amorphous InGaZnO4, In atom (with a share of the trapped electrons; neighbours O at 2.15, 2.19, 2.22 and 2.33 Å; nearest metal Ga at 2.68 Å; 4.92 Å from the defect) at an O vacancy holding one H (charge -1; as H on metal; the missing O was bonded to 1 In, 2 Ga and 1 Zn; nearest metals Zn at 1.9 Å, Ga at 1.9 Å, In at 2.5 Å, Ga at 2.9 Å and Ga at 3.1 Å)
functional: r2SCAN
remark: a learned potential made the glass; it may ionize in a larger cell; metals trap two of the electrons, and in HSE06 such forms are almost never as stable as charge +1; includes a lasting rearrangement of the glass
change in atomic-sphere s occupancy Δn_s (same atom, with the defect minus without): 0.13

amorphous In-Ga-Zn oxide (In:Ga:Zn = 2:3:1), In atom (with a share of the trapped electrons; neighbours O at 2.14, 2.15, 2.19 and 2.23 Å; nearest metal In at 2.92 Å; 2.05 Å from the defect) at an O vacancy holding one H (charge -1; as H on metal; the missing O was bonded to 2 In and 2 Ga; nearest metals In at 1.6 Å, In at 2.1 Å, Ga at 2.2 Å, Ga at 2.3 Å and Zn at 3.4 Å)
functional: r2SCAN
remark: a learned potential made the glass; metals trap two of the electrons, and in HSE06 such forms are almost never as stable as charge +1
change in atomic-sphere s occupancy Δn_s (same atom, with the defect minus without): 0.12